Simulation summary

HSE06+D3 run on monoclinic Ga3InSe2Te2 (space group Cm, #8), -3% uniaxial strain along [010] finished: calculated bandgap = 1.11 eV
HSE06 hybrid DFT run on orthorhombic Hf2Ir6NbSc3 (space group Cmmm, #65) finished: calculated bandgap = 0.00 eV
CAM-B3LYP run on trigonal LuO6Sc2Y (space group P-3m1, #164) finished: calculated bandgap = 8.03 eV
HSE06 hybrid DFT run on orthorhombic Mg3O8Sb2 (space group Cmce, #64) finished: calculated bandgap = 3.43 eV
HSE06 hybrid DFT run on tetragonal B2N4PSb3 (space group I-4m2, #119) finished: calculated bandgap = 0.00 eV
AM05 run on Mg3Nb2O8 (space group C2/m) finished: calculated bandgap = 4.46 eV
DFT (PBEsol) run on trigonal CrF6Pt (space group P-31c, #163) finished: calculated bandgap = 0.00 eV
PBEsol+DMFT run on RuPtAl2 (space group Pmmm), P4/mmm order with 33% unlike pairs finished: calculated bandgap = 0.00 eV